[DFT (r2SCAN)] intermetallic CrCo₅Ga₄ [P4/mmm, tetragonal]: dNN(Co–Ga) = 2.46 Å, dNN(Cr–Co) = 2.46 Å
[DFT (r2SCAN)] intermetallic Sr₈In₂Ga [C2/m, monoclinic] (remark: metallic, and in good metals electrons carry most of the heat): K/G = 1.43, speed of sound (longitudinal) = 3.20 km/s, transverse wave speed cT = 1.93 km/s, average sound speed v_avg = 2.13 km/s, Debye temperature = 185 K, κph,min = 0.33 W m-1 K-1
[DFT (r2SCAN)] KThP₃O₁₀ [P2₁2₁2₁, orthorhombic]: unsigned quadrupole coupling constant (QCC) of Th = 1584 MHz, highest Th NQR frequency = 421 MHz
[DFT (r2SCAN)] intermetallic CaLaMg₂Ni [P4/mmm, tetragonal]: L* = 76, a* = -1, yellowness (b*) = 0.00, metric chroma C*ab = 1
[DFT (r2SCAN)] NiCr2Se4 [C2/m]: K/G = 1.61, speed of sound (longitudinal) = 4.58 km/s, transverse wave speed cT = 2.67 km/s, average sound speed v_avg = 2.96 km/s, Debye temperature = 332 K, κph,min = 0.78 W m-1 K-1
[r2SCAN+rVV10 shifted to the HSE06 gap] cesium lanthanum promethium sulfide Cs₃LaPm₂S₆ [C2/m, monoclinic]: n∞ = 2.17, high-frequency dielectric constant = 4.69, refractive index at 589 nm = 2.27, birefringence Δn at long wavelengths = 0.075, double refraction for 589 nm light = 0.094, Abbe number (νd) = 14
[DFT (r2SCAN)] intermetallic ScZr₂Nb [P4/mmm, tetragonal]: C11 = 134 GPa, C12 = 56.9 GPa, C13 = 75.9 GPa, C33 = 90.1 GPa, C44 = 34.8 GPa, C66 = 42.6 GPa
[DFT (r2SCAN)] intermetallic Ir₂PdZn₉ [P4/mmm, tetragonal]: Ir 5d PDOS at EF (states/eV/Ir atom) = 0.56, Pd 4d PDOS at EF (states/eV/Pd atom) = 0.21, Zn 3d PDOS at EF (states/eV/Zn atom) = 0.011
[DFT (r2SCAN)] barium yttrium vanadium oxide Ba₂YV₃O₁₁ [P2₁/c, monoclinic]: r2SCAN band gap without spin-orbit coupling = 3.86 eV
[DFT (r2SCAN)] WRhPt3 [C2/c]: W 5d orbital occupancy per atom = 4.7, EF-referenced center of mass of the occupied W 5d partial DOS = -3.62 eV, Rh 4d orbital occupancy per atom = 8.3, EF-referenced center of mass of the occupied Rh 4d partial DOS = -2.89 eV, Pt 5d orbital occupancy per atom = 8.9, EF-referenced center of mass of the occupied Pt 5d partial DOS = -3.97 eV
[DFT (r2SCAN)] intermetallic Sr₂CuGa₇ [P4̄m2, tetragonal]: Cu 3d orbital occupancy per atom = 9.7, EF-referenced center of mass of the occupied Cu 3d partial DOS = -2.98 eV, Ga 4s orbital occupancy per atom = 1.1, EF-referenced center of mass of the occupied Ga 4s partial DOS = -6.60 eV, Ga 4p orbital occupancy per atom = 2.4, EF-referenced center of mass of the occupied Ga 4p partial DOS = -3.18 eV
[r2SCAN+rVV10] RbKCd2P2 [P-3m1]: mh* (ab plane) = 0.28 m0, mh* along c = 5.8 m0